First-principles data

[LAK on r2SCAN geometries] amorphous 1:1:2 indium-gallium-zinc oxide, 36 Zn atoms, pristine structure from quench run 7 (remark: such values missed their lab check; a learned potential made the glass): mean size of the quadrupole coupling C_Q of ⁶⁷Zn (over all) = 25.2 MHz, mean size of the quadrupole coupling C_Q of ⁶⁷Zn (over the 33 bonded to 4 O) = 24.8 MHz
[r2SCAN with semicore states] amorphous In-Ga-Zn oxide (In:Ga:Zn = 4:1:1), 12 Zn atoms, defect-free, quenched sample 6 (remark: such values missed their lab check; a learned potential made the glass): mean size of the quadrupole coupling C_Q of ⁶⁷Zn (over all) = 20.7 MHz, mean size of the quadrupole coupling C_Q of ⁶⁷Zn (over the 9 bonded to 4 O) = 21.9 MHz, mean size of the quadrupole coupling C_Q of ⁶⁷Zn (over the 3 bonded to 5 O) = 17.1 MHz
[LAK on r2SCAN geometries] amorphous In-Ga-Zn oxide (In:Ga:Zn = 5:1:6), 36 Zn atoms, defect-free, quenched sample 5 (remark: such values missed their lab check; a learned potential made the glass): mean size of the quadrupole coupling C_Q of ⁶⁷Zn (over all) = 22.2 MHz, mean size of the quadrupole coupling C_Q of ⁶⁷Zn (over the 3 bonded to 3 O) = 53.8 MHz, mean size of the quadrupole coupling C_Q of ⁶⁷Zn (over the 22 bonded to 4 O) = 20.5 MHz, mean size of the quadrupole coupling C_Q of ⁶⁷Zn (over the 11 bonded to 5 O) = 17.2 MHz
[LAK on r2SCAN geometries] amorphous In-Zn-O with In:Zn = 1:1, 36 Zn atoms, pristine structure from quench run 7 (remark: such values missed their lab check; a learned potential made the glass): mean size of the quadrupole coupling C_Q of ⁶⁷Zn (over all) = 21.0 MHz, mean size of the quadrupole coupling C_Q of ⁶⁷Zn (over the 35 bonded to 4 O) = 20.8 MHz